Calculated properties

amorphous gallium zinc oxide with an atomic Ga:Zn ratio of 2:1, O atom (bonded to 2 Ga and 1 Zn; 3.86 Å from the defect) at an O vacancy holding two H (charge 0; as two H on metals; the missing O was bonded to 3 Ga; nearest metals Ga at 1.8 Å, Ga at 2.1 Å, Ga at 2.2 Å, Zn at 3.4 Å and Ga at 3.5 Å)
functional: LAK on r²SCAN geometries
remark: such values missed their lab check; a learned potential made the glass
¹⁷O QCC (C_Q): 4.77 MHz

amorphous indium zinc oxide with an atomic In:Zn ratio of 5:1, O atom (bonded to 3 In; 3.59 Å from the defect) at interstitial H (charge -1; as a hydroxyl; nearest metals In at 2.4 Å, In at 2.7 Å, In at 2.8 Å, In at 2.8 Å and Zn at 3.2 Å)
functional: DFT (r2SCAN)
remark: not checked against measurements; a learned potential made the glass; it may ionize in a larger cell; metals trap two of the electrons, and in HSE06 such forms are almost never as stable as charge +1; includes a lasting rearrangement of the glass; without the cell's charged background, about 0.2 eV higher per unit of positive charge; with the core hole its sign may differ
O 1s binding energy shift without final-state effects, relative to the O average in the defect-free film: -0.05 eV
ΔE$_{B}$(O 1s, initial state) with respect to the same site in the defect-free cell: -0.12 eV

interstitial H in amorphous In2O3 (in cells of 150 atoms), averaged over sites
functional: HSE06 + transition-state theory with r²SCAN prefactors
remark: a learned potential made the glass; not checked against measurements
log10 of the proton hop rate (s⁻¹) to another O, lowest-barrier hop, charge state +1, 100 °C: 3.8
log10 of the proton hop rate (s⁻¹) to another O, lowest-barrier hop, charge state +1, 250 °C: 6.4
log10 of the proton hop rate (s⁻¹) to another O, lowest-barrier hop, charge state +1, 400 °C: 7.9

silicon vacancy (V_Si) in the vicinity of the Si(001)-HfSiO$_{4}$ interface, d = 8.6 Å into Si, interface 1, upper Si (001)/HfSiO$_{4}$, 4 Si neighbours bonded to the site, E$_{F}$ = VBM(Si), referenced to Si
functional: DFT (r2SCAN)
remark: one site in one model; not checked against measurements
formation energy for a defect charge of +1: 3.91 eV
formation energy for a defect charge of 0: 3.96 eV
formation energy for a defect charge of -2: 5.15 eV

Si dangling bond (backed by three O) with P in place of the Si near the interface of SiO2 on Si(001) (model 2), depth in a-SiO$_{2}$ = 2.6 Å, relative to interface 1
functional: hybrid DFT (HSE06)
remark: one site in one model
spin-only total magnetic moment of the supercell, charge state 0: 0.00 μ_B
d(P–O), shortest bond of the P atom, q = 0: 1.607 Å
q$_{IAO}$(P), charge state 0: 1.31 e

surface reaction CH$_{3}$CHC_ads → CH$_{2}$CHC_ads + H_ads on tetragonal MoSi$_{2}$(110) terminated by both Mo and Si atoms
functional: harmonic transition-state theory on rev-vdW-DF2
remark: this method missed its lab check on barriers
log10 of the rate constant of the forward reaction in s⁻¹ at 200 °C: 6.0
log10 of the rate constant of the forward reaction in s⁻¹ at 300 °C: 7.1
log10 of the rate constant of the forward reaction in s⁻¹ at 400 °C: 7.9
log10(k$_{rev}$/s⁻¹) at 300 °C, per site at unit coverages: 7.2

adsorbed N atom on NiSi(010) with mixed Ni–Si termination, axis order b < a < c, 1.7 nm⁻² of N, ground-state site
functional: BEEF-vdW on rescaled rev-vdW-DF2 geometries
remark: the same calculation in rev-vdW-DF2 missed its lab check on pure metals
E$_{ads}$(N) vs. NH$_{3}$(g) − 3/2 H$_{2}$(g) (exothermic if < 0): -0.09 eV

intermediate in the aqueous cleavage of the Si-C bond of Si(OH)3-CH3 (a cluster model of a low-k organosilicate) by HF, 2 further explicit waters, etchant at 1 mol/L, associative path; at this point: adduct
functional: B3LYP-D4/C-PCM
Si–C_LG distance (LG: leaving group): 1.874 Å
length of the new Si-F bond: 1.779 Å
∠(new bond, bond to LG): 91 degrees

tetragonal PbTiO$_{3}$ [P4mm], C$_{O}$ center, substitutional on Wyckoff site 2c, surrounded by 2 titanium atoms at a mean 1.97 Å, atoms taken from and returned to the pure elements
functional: hybrid DFT (HSE06)
remark: not checked against measurements
formation energy with the Fermi level at midgap: 6.12 eV
ground-state defect charge for E$_{F}$ − E$_{V}$ = E$_{g}$/2: 4 e
defect formation energy ΔH$_{D}$,q (q = +4, E$_{F}$ = E$_{V}$): -0.11 eV
defect formation energy ΔH$_{D}$,q (q = -2, E$_{F}$ = E$_{V}$): 11.06 eV

Ru$_{2}$Al$_{3}$ [I4/mmm], random distribution of F on the Ru sublattice, 15% of Ru sites, equivalent to 6.0 per 100 total lattice sites
functional: DFT-PBEsol
remark: many defects may have changed form on relaxing; not fully relaxed
mass density: 6.25 g cm⁻³
volume change relative to the perfect crystal with the same number of lattice sites (uncertainty at least 0.5 percentage points): 1.9 %

Si(100)-(2×1):H,OH with one of each on every dimer and all OH along the same edge of the row, surface Si atom (bonded to O and 2 Si, and to Cl of the adsorbate; 1.5 Å below the adsorbate-free surface's top heavy atom) beside reacted GeCl4 (split into Cl3Ge (on Si) and Cl (on Si)), at a coverage of 0.85/nm²
functional: HSE06 ΔSCF on r²SCAN+rVV10 geometries
remark: its lab check passed, but had no case like this; the surface is metastable, as it has a lower form; includes a rearrangement of the slab; other products may be lower
Si 2p3/2 binding energy (referenced to the vacuum level of the adsorbate-free surface, calibrated to one measured line): 105.41 eV
ΔE$_{B}$(Si 2p3/2) relative to the substrate line: 1.73 eV

dissociation of adsorbed SiCl$_{4}$ into adsorbed SiCl$_{3}$ and adsorbed Cl on the Si-terminated (011) surface of PtSi (b < a < c setting) precovered with 5.1 F per nm², 1.58 nm² of surface per periodic cell
functional: harmonic transition-state theory on RPBE//rev-vdW-DF2
remark: the surface itself rearranges; the layer rearranges into a higher form than its reference, and a lower one may exist; may be too fast, as any rise to the separated fragments isn't counted
base-10 logarithm of the reaction probability per incident gas molecule at 300 °C, if not blocked by the layer: -28.2

hydrogen interstitial defect in amorphous Al-Sn-Zn oxide of metal composition Al:Sn:Zn = 1:2:4
functional: DD-PBE0
remark: a learned potential made the glass; leaves out levels buried in the valence band
σ of the occupied KS level of H over sites, charge -1: 0.32 eV

restructured fluorinated hexagonal La$_{2}$O$_{3}$(0001) bearing F, with 3.3 HF nm⁻² adsorbed, reaction HF(g) → HF(surface, split or whole), simulation cell with a 1.20 nm² cross-section parallel to the surface
functional: HSE06//r²SCAN+rVV10
remark: not checked against measurements; a rebuilt layer, which a real surface needn't reach
cumulative average reaction energy up to this coverage, starting from zero: -1.31 eV
average reaction energy from 1.7 per nm² to this coverage: -1.54 eV

amorphous In-Ga-Zn oxide (In:Ga:Zn = 5:1:6), O atom (bonded to 3 In and 1 Ga; 3.87 Å from the defect) at an O vacancy (charge 0; the missing O was bonded to 3 In; nearest metals In at 1.5 Å, In at 2.2 Å, In at 2.6 Å, In at 3.5 Å and Zn at 3.5 Å)
functional: HSE06 on r²SCAN geometries
remark: such values missed their lab check; a learned potential made the glass; includes a lasting rearrangement of the glass; the sign means little, as η is near 1
¹⁷O QCC (C_Q): 1.85 MHz

two-step thermal ALD of Ru on Ru(10$\bar{1}$1), with a Ru(C2H5)Cp(CO)2 dose followed by a H$_{2}$ dose, doses: 10 Pa for 2 s then 100 Pa for 10 s, with 5 s purges
functional: a mean-field microkinetic model on rev-vdW-DF2 (worse than guessing on published processes)
remark: this model missed its lab check; the model has no sink for the precursor's carbon, so any that stays limits growth; no growth of Ru, with solid C favoured; that may be false, as this functional puts deposition too far uphill
net Ru growth per cycle at 100 °C: 0.00 atoms/nm²
net Ru growth per cycle at 200 °C: 0.00 atoms/nm²
net Ru growth per cycle at 300 °C: 0.00 atoms/nm²
net Ru growth per cycle at 400 °C: 0.0059 atoms/nm²

one gallium atom on free-standing monolayer 1H-WSe$_{2}$ with oxygen in place of one selenium of the upper face, as-landed position, atom supplied from below
functional: r²SCAN+rVV10
remark: this method missed its lab check
height relative to the layer mid-plane (negative below): -3.58 Å

amorphous In-Ga oxide (In:Ga = 1:5), O atom (bonded to 1 In and 2 Ga; 3.26 Å from the defect) at interstitial H (charge -1; as a hydroxyl; nearest metals Ga at 2.6 Å, In at 2.7 Å, Ga at 2.8 Å, Ga at 2.9 Å and Ga at 3.2 Å)
functional: HSE06 on r²SCAN geometries
remark: such values missed their lab check; a learned potential made the glass; metals trap two of the electrons, and in HSE06 such forms are almost never as stable as charge +1; includes a lasting rearrangement of the glass
¹⁷O QCC (C_Q): 3.56 MHz

monoclinic ZrO2 [P21/c], C on O's site next to Si on Zr's site, charge +3, spin 1/2, on the O site with 3 Zr at a mean 2.09 Å, about C1 symmetry, nucleus: Zr with 6 O at 2.02 to 2.26 Å and 1 C at 2.73 Å, 2.73 Å from the atom with the most spin
functional: hybrid DFT (HSE06)
quadrupolar coupling constant of ⁹¹Zr: 53.7 MHz
nuclear quadrupole coupling asymmetry η: 0.40
spin density integrated over the atom's Voronoi cell: 0.081 electrons
integrated s spin density inside the atomic PAW sphere: 0.003 electrons
p-projected spin magnetization within the atom's PAW sphere: 0.002 electrons
d-orbital spin population in the atom's PAW sphere: 0.045 electrons

MgO [Fm$\bar{3}$m], Sc$_{Mg}$–Sc$_{Mg}$ complex, charge 0, spin 1, about D2h symmetry, nucleus: Sc with 6 O at 2.17 to 2.25 Å, part of the defect and with the most spin, mean of 2 alike
functional: r²SCAN on HSE06 geometries
remark: transition-metal guests' couplings missed their lab check; the orbital term is left out, and may be large
isotropic component of the ⁴⁵Sc hyperfine interaction: 15.5 MHz
anisotropic hyperfine constant b of ⁴⁵Sc (A∥ = a + 2b): 11.9 MHz

fluorinated α-Al$_{2}$O$_{3}$(0001) with 10.2×10¹⁴ F/cm², reaction Al(SCH3)2* + F* → Al vacancy + AlF(SCH3)2(g) at a top Al atom (originally bonded to 3 F and 3 O), on a reconstructed surface, cell area 1.37 nm²
functional: HSE06-D3(BJ)//r²SCAN+rVV10
remark: not checked against measurements; the surface has many rebuilt forms, and lower ones may exist
etch product desorption energy: 5.81 eV

bare cubic TaN(100), distorted, surface Ta atom (bonded to 5 N, and to N of the adsorbate; 0.6 Å below the adsorbate-free surface's top heavy atom; one of 2 alike) beside intact adsorbed SiH2(NEt2)2, coverage 0.65 per nm²
functional: PBEsol ΔSCF on r²SCAN+rVV10 geometries
remark: its lab check passed, but had no case like this; the thin slab distorts; the surface is metastable, as it has a lower form; the slab is probably too thin, so it may be 0.4 eV off
ΔE$_{B}$(Ta 4f7/2) relative to the substrate line: -0.22 eV

aqueous-phase In–O bond scission in the In$_{2}$O$_{3}$ cluster model In(OH)$_{2}$(H$_{2}$O)-OIn(OH)$_{2}$(H$_{2}$O) by CH3COOH, 3 additional explicit water molecules, 1 M etchant, pathway in which the metal first binds the incoming group
functional: PBE0-D3(BJ)/SMD//B3LYP-D4
remark: this method missed its lab check; the metal has fewer neighbors than in many solids, so may react far more easily than its film; the metal may hold too few waters; ωB97M-V's barriers on metals are below measured ones; forms with a further bridge, which can be much lower, were left out
Gibbs free energy barrier at 25 °C (largest rise from the reactants or any preceding minimum): 35.8 kJ mol⁻¹
lg(k/s⁻¹) per bond from Eyring theory at 25 °C and c(etchant) = 1 mol/L: 6.5

Ti$_{2}$AlC [P6$_{3}$/mmc], Re$_{i}$ diffusion
functional: DFT (r2SCAN)
remark: not checked against measurements
E$_{m}$ in the (001) plane: 0.83 eV
upper limit on the migration energy for diffusion in all three dimensions: 7.13 eV
solution energy at the highest saddle point, relative to bulk Re: 2.48 eV

all-amorphous Al$_{2}$O$_{3}$-on-In$_{3}$GaZn$_{2}$O$_{8}$ stack, In atom (bonded to 4 O at 2.01 to 2.18 Å; 2.3 Å from the defect's centre; 1.1 Å into the amorphous In3GaZn2O8 from the interface) at an O vacancy (charge +2; 0.6 Å into the amorphous In3GaZn2O8 from the interface) in a stack
functional: r²SCAN ΔSCF on HSE06 geometries
remark: atoms' shifts narrowly missed their lab check; one small model of the interface; includes a wider rearrangement of the stack; atoms move off their sites
In 3d CLS vs. mean BE inside defect-free a-In$_{3}$GaZn$_{2}$O$_{8}$: 0.99 eV

interface-adjacent H interstitial at the coherent In$_{0.5}$Ga$_{0.5}$P/GaAs(001) heterointerface, 0.4 Å into GaAs from interface 1, bonded to 1 P in charge state +1 and to 1 Ga in charge state -1
functional: TASK
remark: one site in one model; its depth differs with its charge; the same calculation in HSE06 missed its lab check
effective electron correlation energy, U_eff, of the defect in charge state 0: -0.87 eV

α-quartz SiO2 [P3221], Ga on Si's site next to Zr on Si's site, net spin 2 μB at charge +1 and 1 μB at charge 0, in a metastable form at charge +1
functional: DFT (r2SCAN)
remark: the same atoms are lower as another defect; one charge would lose its carrier to a band; depends on the cell's size; such barriers missed their lab check, and real ones can be far lower
ΔE$_{b}$ for hole capture, q = 0 (classical, from potential energy curves along the configuration coordinate): 0.23 eV

gaseous ScCl2(NHtBu), name: (tert-butylamido)dichloroscandium
functional: ωB97M-V without VV10//ωB97X-D3(BJ)
electric dipole moment: 3.50 D

InGaZnO$_{4}$ (amorphous, quench rate = 3 K/ps), In atom (neighbours O at 2.11, 2.13, 2.17, 2.20, 2.28 and 2.44 Å; nearest metal Zn at 3.05 Å; 2.27 Å from the defect) at an O vacancy (charge +2; the missing O was bonded to 2 In and 2 Zn; nearest metals Zn at 2.1 Å, In at 2.2 Å, In at 2.3 Å, Zn at 2.5 Å and Ga at 2.7 Å)
functional: HSE06 ΔSCF on r²SCAN geometries
remark: not checked against measurements; a learned potential made the glass; includes a lasting rearrangement of the glass; without the cell's charged background, about 0.2 eV higher per unit of positive charge
ΔE$_{B}$(In 3d) with respect to the pristine-film In average: 0.02 eV

amorphous In-Ga-Zn oxide (In:Ga:Zn = 1:2:1), Zn atom (neighbours O at 1.94, 2.00 and 2.13 Å; H at 1.54 Å; nearest metal Zn at 2.83 Å; 1.54 Å from the defect) at an O vacancy with one H 3.9 Å away (charge -1; as H on metal; the missing O was bonded to 2 Ga and 1 Zn; the metals nearest to the vacant site are Ga at 1.3 Å, Ga at 2.1 Å, In at 2.1 Å, Ga at 3.3 Å and Ga at 3.4 Å)
functional: r²SCAN ΔSCF
remark: not checked against measurements; a learned potential made the glass; metals trap two of the electrons, and in HSE06 such forms are almost never as stable as charge +1; without the cell's charged background, about 0.2 eV higher per unit of positive charge
ΔE$_{B}$(Zn 2p) with respect to the pristine-film Zn average: 0.28 eV

diamond(111) with 1 ML of H (one on each surface C atom), band of the antisymmetric C-H stretch of CH3 bonded to N (the higher in wavenumber of 2 such; 3 modes per cell) at the reacting site after the step C-H* + Hf(NMe2)4 → C-Hf(NMe2)3* + HNMe2, cell covering 0.9 square nanometres
functional: r²SCAN+rVV10
remark: the product may have lower forms
intensity-weighted band center in the harmonic approximation: 3057 cm-1
ν$_{anh}$ (Morse estimate): 2928 cm-1
harmonic frequency with H replaced by D: 2261 cm-1

a shorted capacitor of wurtzite ZnO (0001) between N-ended WN(0001) electrodes, 8 cation planes thick, NiAs-type WN strained to fit the film, abrupt single-domain model, planes counted from the interface that the polarization points away from
functional: r²SCAN+rVV10
remark: not checked against measurements; an electrode reconstructed
mean cation Bader charge q$_{Bader}$ in cation plane 1: 1.27 e
mean cation Bader charge q$_{Bader}$ in cation plane 2: 1.25 e
mean cation Bader charge q$_{Bader}$ in cation plane 3: 1.27 e
mean cation Bader charge q$_{Bader}$ in cation plane 4: 1.27 e
mean cation Bader charge q$_{Bader}$ in cation plane 5: 1.27 e
mean cation Bader charge q$_{Bader}$ in cation plane 6: 1.27 e